Computed values

Ca₅MgS₆ in C2/m, #12; r²SCAN+D3(BJ)-ATM; static permittivity 12.0
rutile-type silica; GGA-PBEsol; static permittivity 10.9; vs experimental value: SiO2 (amorphous, silica glass): static permittivity 3.8 (298 K)
MgSc₂GeN₄ in I4̄2m, #121, on the lattice of MgSc2SiN4; r²SCAN+D3(BJ); static permittivity 10.2
Li₅HF₄ in R3̄m, #166, +2% biaxial strain in the (0001) plane; GGA-PBEsol; static permittivity 11.1
LaAg₅F₈ in I4̄m2, #119; GGA-PBEsol (remark: doubtful); static permittivity 12.7
Sr₂ZnCdO₂Te₂ in Cm, #8; GGA-PBEsol; static permittivity 12.6
Cd₂Zr₃O₈ in C2/m, #12; GGA-PBEsol; static permittivity 19.1
tetragonal SrHfO3 in I4/mcm; GGA-PBEsol (remark: doubtful: two programs disagree under PBEsol); static permittivity 39.5; vs experimental value: SrHfO3 (Pnma): static permittivity 28 (single crystal)
BeCdSSe in Pmc2₁, #26; GGA-PBEsol; static permittivity 9.5
Cs₂SiGeH₆ in Pm, #6, on the lattice of Rb2SiGeH6; GGA-PBEsol; static permittivity 6.7
BaSbAsO₆ in P312, #149; GGA-PBEsol; static permittivity 10.8
ordered MgSe₀.₆Te₀.₄ in R3m, #160; GGA-PBEsol; static permittivity 7.7